DFT results

intermediate in the aqueous cleavage of the Si-O bond of Si(OSi(OH)3)(OH)2-OSi(OH)3 (a cluster model of SiO2) by water (helped by H3PO4), 3 further explicit waters, etchant at 1 mol/L, associative path; at this point: adduct by ωB97M-V/SMD//B3LYP-D4 -> WBI(Si–O_leaving) 0.68, partial charge on the central Si from IAO population analysis 1.90 e, intrinsic atomic orbital (IAO) charge of the departing oxygen -1.02 e
intermediate in the aqueous cleavage of the Si-O bond of Si(OSiH3)2(OH)-OH (a cluster model of SiO2) by HF with HCl, 3 further explicit waters, etchant at 1 mol/L, its parts already together, associative path; at this point: adduct by ωB97M-V/SMD//B3LYP-D4 -> WBI(Si–O_leaving) 0.41, partial charge on the central Si from IAO population analysis 1.93 e, intrinsic atomic orbital (IAO) charge of the departing oxygen -0.70 e, bond order (Wiberg) of the new Si–F linkage 0.50
Si(OH)F2-OSiH3 cluster model of SiO2 at the third transition state of silicon–oxygen bond scission by OH⁻ in water, 4 further explicit waters, etchant at 1 mol/L, associative path; at this point: Si-O breaks by ωB97M-V/SMD//B3LYP-D4 -> WBI(Si–O_leaving) 0.13, partial charge on the central Si from IAO population analysis 2.01 e, intrinsic atomic orbital (IAO) charge of the departing oxygen -1.04 e
intermediate in H3O⁺-mediated acid hydrolysis of the Si-O bond of SiF3-OSiH3, a SiO2 cluster model, in aqueous solution, no further explicit waters, etchant at 1 mol/L, associative path; at this point: adduct by ωB97M-V/SMD//B3LYP-D4 -> WBI(Si–O_leaving) 0.46, partial charge on the central Si from IAO population analysis 2.10 e, intrinsic atomic orbital (IAO) charge of the departing oxygen -0.80 e